Within TASK on r2SCAN geometries, P-4m2 InAlP2 with 6.8×10²⁰ Ge atoms/cm³ occupying 6.25% of the In positions (ordered alloy, periodic array of neutral dopants, at the undoped r2SCAN lattice, no spin-orbit coupling) (remark: not checked against measurements) is found to have a calculated average energy of the spin-majority Ge s gap state, referenced to the valence-band maximum of 1.90 eV, a calculated bottom of the majority-spin Ge s level in the gap above the valence band edge of 1.75 eV, a calculated maximum energy of the majority-spin Ge s-derived gap states above the VBM of 1.97 eV, a percent occupancy of the majority-spin Ge s level in the forbidden gap of 99 % and a Ge weight of the majority-spin Ge s gap level of 29 %.